First-principles data

* Zr4Au4AlGa3 (P-43m): DFT (LDA) (remark: doubtful: it includes the strain energy of another functional's geometry) energy of mixing from ZrAuGa and ZrAuAl in the F-43m structure -0.170 meV/atom